When an O atom (bonded to 2 Ga and 1 Zn at 1.84 to 1.97 Å) in a-InGaZnO4 at a low density of 5.24 g/cm³ (pristine, quenched model 2) is calculated with DFT-r2SCAN (remark: such values missed their lab check; a learned potential made the glass), the nuclear quadrupole coupling constant C_Q of ¹⁷O is 4.46 MHz and the asymmetry parameter of the nuclear quadrupole interaction is 0.42.